| Compound | Case | Functional | Remark | O 1s BE shift (initial state only) vs. mean O BE of the defect-free film [eV] | Change in the atom's initial-state O 1s binding energy on introducing the defect [eV] |
|---|---|---|---|---|---|
| amorphous InGaZnO4 | O atom (bonded to 2 In and 2 Zn; 3.80 Å from the defect) at interstitial H (charge +1; as a hydroxyl; nearest metals Ga at 2.3 Å, Zn at 2.6 Å, In at 2.8 Å, In at 2.9 Å and In at 3.0 Å) | r²SCAN | not checked against measurements; a learned potential made the glass; includes a lasting rearrangement of the glass; without the cell's charged background, about 0.2 eV higher per unit of positive charge; with the core hole its sign may differ | -0.51 | -0.43 |